optB88-vdW//rev-vdW-DF2 predicts that NH on Si-terminated t-MoSi₂(112) (cell cross-section 1.24 nm^2) (remark: not checked against measurements; the surface itself rearranges) has a mean formation energy per adsorbate at 7.3 per nm², against NH₃(g) and H₂(g) of -0.63 eV, a mean formation energy per adsorbate at 9.7 per nm², against NH₃(g) and H₂(g) of -0.56 eV, a mean formation energy per adsorbate at 12.1 per nm², against NH₃(g) and H₂(g) of -0.49 eV and a mean formation energy per adsorbate at 16.9 per nm², against NH₃(g) and H₂(g) of -0.17 eV.

r2SCAN+rVV10 predicts that the band of the O-H stretch of weakly hydrogen-bonded OH bonded to Ge (2 modes per cell) at the reacting site after the step O-H* + SiMe3(NMe2) → O-SiMe3* + HNMe2 on germanium (100)-(2×1) surface with one OH group and one hydrogen atom per dimer and the groups lined up on one side of the row (supercell cross-section 1.3 nm²) (remark: the product may have lower forms) has an average bond length for the stretching mode of 0.970 Å, a Cartesian interatomic force constant along the bond of 46.8 eV/Å² and a H···O hydrogen-bond length of 2.36 Å.

LAK + defect scattering theory gives Cl on W's site in W (Im-3m) (remark: spin-orbit coupling would change it) a dρ_0/dc (c → 0) of 12.8 μΩ cm per at.%.

PBEsol ΔSCF on r2SCAN+rVV10 geometries predicts that an O atom (bonded to H, and to Si of the surface) of intact adsorbed OH on clean (010)-oriented NiSi surface (Pnma convention, b shorter than a and c) (coverage 0.89 × 10¹⁴ cm⁻²) (remark: its lab check passed, but had no case like this; the thin slab distorts; the surface is metastable, as it has a lower form) has an EB(O 1s) (EF = 0, calibrated to one experimental line) of 531.50 eV.

harmonic transition-state theory on r2SCAN+rVV10//rev-vdW-DF2 gives the reaction IrO(EtCp)* → Ir(EtCp)* + O* on Ir(111) (remark: the same calculation in rev-vdW-DF2 missed its lab check on barriers) a log10(k1/s⁻¹), forward step, T = 200 °C of 8.5, a log10(k1/s⁻¹), forward step, T = 300 °C of 9.5, a log10(k1/s⁻¹), forward step, T = 400 °C of 10.2 and a log10 kb (s⁻¹ per site, unit coverages) at 300 °C of 5.7.

HSE06 hybrid DFT predicts that a C dangling bond (backed by three Si) near the interface of nitrided SiO2 on 4H-SiC(11-20) (0.8 Å into the 4H-SiC from interface 1) (remark: one site in one model; one charge is only metastable; this method failed its lab check) has a vertical transition level for charge +1 to 0 above the VBM of 4H-SiC of 0.06 eV, an E_rel (q: +1 → 0, after the vertical transition) of 0.46 eV and a ΔQ (+1/0) of 1.1 amu^½ Å.

optB88-vdW//rev-vdW-DF2 predicts that the reaction NH2* + O* → NH* + OH* on Al/Ni-terminated NiAl(110) (remark: the same calculation in rev-vdW-DF2 missed its lab check; a lower minimum lies just before the saddle) has an Ea relative to separately adsorbed reactants of 1.13 eV.

binary-encounter-Bethe (BEB) theory on Hartree-Fock orbitals with an ωB97M-V threshold predicts that gaseous CClI3 (name: chlorotriiodomethane) (remark: not checked against measurements) has a total cross section for ionization by electron impact at 70 eV of 19.6 Å², a total cross section for ionization by electron impact at 100 eV of 18.1 Å², a total cross section for ionization by electron impact at 200 eV of 13.4 Å², a total cross section for ionization by electron impact at 500 eV of 7.41 Å² and a total cross section for ionization by electron impact at 1000 eV of 4.39 Å².

r2SCAN-D4//ωB97X-D3(BJ) gives the gas-phase dissociative ionization e⁻ + GaCl2(PH3) → GaCl(PH3) + Cl⁺ + 2 e⁻ (remark: not checked against measurements) a 0 K thermochemical threshold energy of 15.62 eV.

HSE06 hybrid DFT predicts that monoclinic (P21/c) Hf0.5Zr0.5O2 with Al on 12.5% of the cation sites and Ta on 12.5% of the cation sites (stress-free, one quasi-random Hf12Zr12Al4Ta4O64 cell) has a mean strain-clamped static permittivity, electronic plus ionic of 19.2, a lowest principal static dielectric constant at constant strain of 16.4, a median principal value of the static relative permittivity tensor, constant strain of 19.7 and a largest principal low-frequency dielectric constant, clamped (fixed strain) of 21.5.

a collision-limit estimate on ωB97M(2)//PBE0-D3(BJ) predicts that the gas-phase reaction Hf(nPr)(NMe2)3 → Hf(NMe2)3 + nPr (remark: not checked against measurements) has an upper bound on log10(k∞/s⁻¹) at 200 °C of -15.4, an upper bound on log10(k∞/s⁻¹) at 300 °C of -9.2 and an upper bound on log10(k∞/s⁻¹) at 400 °C of -4.8.

ωB97M-V//r2SCAN+rVV10 gives the etch step (*O)2SiF2 + HF(g) + H2O(g) → (*O)SiF3 + *OH + H2O(g) (HF breaking the Si-O back bond, with H2O as the proton's relay) on amorphous SiO₂ with a surface OH concentration of 4.1 × 10¹⁴ cm⁻² (Si site with initial d(Si–F) = 1.58, 1.58 Å and d(Si–O) = 1.59, 1.61 Å, 1.45 nm² supercell) (remark: not checked against measurements; one patch of a glass that a learned potential made; one site of one small amorphous model; the reference surface relaxed to a lower form; the surface is metastable, as it has a lower form) an E_coads of both molecules before reaction (negative if bound) of -1.16 eV, a ΔEr from isolated reactants to desorbed products of -0.33 eV, an energy of the separated products relative to the separated reactants, at the most favourable site found of -0.48 eV and an energy change from the separated reactants to the products as adsorbed, desorption not included of -1.02 eV.

rev-vdW-DF2 predicts that an ordered monolayer of the phosphonic acid C12H27O3P (R-PO(OH)2 → RPO3H* + ½ H2, R = dodecyl) on pristine (111) facet of Rh (4.6 molecules/nm², 2 per cell) (remark: this kind of calculation missed its lab check) has a SAM thickness (uncoated surface's top atom to molecules' top atom, H atoms excluded) of 16.1 Å.

r2SCAN meta-GGA gives Cu-terminated θ-CuAl2(001) with a flat, clean surface (single primitive cell in the surface plane, no lateral supercell) (remark: not checked against measurements) an electron band-switching probability on reflection of 0.11.

RPBE//r2SCAN+rVV10 gives the reaction O-H* + MoO2Cl2 → O-MoO2Cl* + HCl (first ligand exchange) on 4H-SiC(0001), with one OH on each top Si atom (0.98 nm² cell) (remark: not checked against measurements; on the hexagonally stacked one of this polytype's two terraces) a binding energy before reaction (negative if bound) of 0.28 eV, a reaction energy after desorption of the gaseous product, relative to the separated reactants of 0.72 eV, a best-site reaction energy including product desorption, from separated reactants to separated products (best of the sites found) of 0.57 eV, an E_rxn with the gaseous product still adsorbed, relative to the separated reactants of 0.74 eV and a product desorption energy of -0.02 eV.

r2SCAN+rVV10 on rescaled rev-vdW-DF2 geometries gives the CoAl(110) slab with one Hf atom substituted at the Co site 0.2 Å below its Al/Co-terminated surface (remark: the same calculation in rev-vdW-DF2 missed its lab check on pure metals; the slab may have a lower magnetic state) a ΔE for host + Hf(s) → host with Hf replacing one Co + Co(s, ferromagnetic) of 0.58 eV and an energy of segregation from the corresponding site 4.1 Å deep to this site (negative if favorable) of -2.34 eV.